DFT results

With harmonic transition-state theory on optB88-vdW//rev-vdW-DF2, we obtain for Ir(acac)(CO)₂_ad → Ir(CH₃C(O)CC(CH₃)O)(CO)₂_ad + H_ad on iridium (211) bearing 2.2 preadsorbed Si per nm² (1.82 nm² cell, acac: acetylacetonate) (remark: the same calculation in rev-vdW-DF2 missed its lab check on clean surfaces' barriers; may be too fast, as any rise to the separated fragments isn't counted) a lg(k_fwd/s⁻¹) at 200 °C of 8.3, a lg(k_fwd/s⁻¹) at 300 °C of 9.5, a lg(k_fwd/s⁻¹) at 400 °C of 10.3 and a log10 of the probability of reaction per surface impingement from the gas at 300 °C of 0.0.
Calculations on the F-Sc pair (Fᵢ–Sc(Ga)) in gallium nitride (net spin 0 μB at charge +1 and 1 μB at charge 0) with DD-r2SCAN (remark: the same atoms are lower as another defect; one charge is never the lowest (negative U)) yield a transition level ε(+/0) measured from the VBM of 0.65 eV and a transition level ε(+/0) measured down from the CBM of 3.04 eV.
Calculations on phosphorus occupying an indium lattice site near the interface of Al₂O₃ on In-terminated InP(001) (0.9 Å into the InP from interface 1, the upper cation-terminated (001) face of InP against Al2O3, at a site bonded to 2 O + 2 P) with HISS (remark: one site in one model; includes a wider rearrangement of the stack; a charge may be bound only by the small cell; the same calculation in HSE06 missed its lab check) yield a U_eff (q = +1) of -0.52 eV.
With r²SCAN, we obtain for BaTiO3 (P4mm) (tetragonal perovskite structure, in shear on (010) along [101], other stresses relaxed) (remark: in r2SCAN the structure is unstable, or nearly so, even before it's strained; the structure may change to another form before the highest stress) a Cauchy shear stress at 31.5% shear strain of 11.7 GPa, a Cauchy shear stress at 35% shear strain of 12.2 GPa and a Cauchy shear stress at 35.9% shear strain of 12.3 GPa.